Mg(NO3)2 (Pca21) was studied in r2SCAN shifted to the HSE06 gap, where its n(0) equals 1.62, its electronic contribution to the dielectric constant equals 2.63, its n at 589 nm equals 1.65, its Δn (long-wavelength limit) equals 0.024, its birefringence at a wavelength of 589 nm equals 0.025 and its Abbe number (ν_d) equals 38.
NaLuSe2 (R-3m) was studied in r2SCAN+rVV10 shifted to the HSE06 gap, where its n(0) equals 2.36, its electronic contribution to the dielectric constant equals 5.58, its n at 589 nm equals 2.50, its Δn (long-wavelength limit) equals 0.127, its birefringence at a wavelength of 589 nm equals 0.169 and its Abbe number (ν_d) equals 13.
Within r2SCAN+rVV10 shifted to the HSE06 gap, Ta3SeI3Br4 (P3m1) is found to have a n(0) of 2.72, an electronic contribution to the dielectric constant of 7.38, a n at 589 nm of 2.77, a Δn (long-wavelength limit) of 0.403, a birefringence at a wavelength of 589 nm of 0.141 and a photon energy at which the direct absorption coefficient reaches 1 μm⁻¹ of 1.50 eV.
C9H10ClN3O (P-1) was studied in r2SCAN+rVV10 shifted to the HSE06 gap, where its n(0) equals 1.74, its electronic contribution to the dielectric constant equals 3.04, its n at 589 nm equals 1.77, its Δn (long-wavelength limit) equals 0.247, its birefringence at a wavelength of 589 nm equals 0.274 and its Abbe number (ν_d) equals 33.